DFT results

crystal & symmetry & case & functional & result \\
\hline
Gd3Co & Pnma & - & r2SCAN & states at the Fermi level per eV per atom of its element (Gd 5d) 0.63; states at the Fermi level per eV per atom of its element (Gd 4f) 0.022; states at the Fermi level per eV per atom of its element (Co 3d) 0.46 \\
RbAgRuCl6 & C2 & 99Ru Mössbauer spectrum & r2SCAN+rVV10 & isomer shift against Ru metal (Ru) -0.41 mm/s; quadrupole coupling (Ru) 1.31 mm/s; field gradient Vzz (Ru) 16.9 ×10²¹ V/m²; field gradient's asymmetry (Ru) 0.86 \\
Sr2Rh7P6 & P-421m & - & r2SCAN & absorption of a small sphere in water (400 to 700 nm) 15 μm²/μm³; absorption of a small sphere in water (700 to 1350 nm) 4.7 μm²/μm³ \\
VSbS4 & C2/m & - & r2SCAN+rVV10 & energy above hull 23 meV/atom; cohesive energy 3.99 eV/atom; density 3.94 g/cm³; formation energy with spin-orbit coupling -0.644 eV/atom \\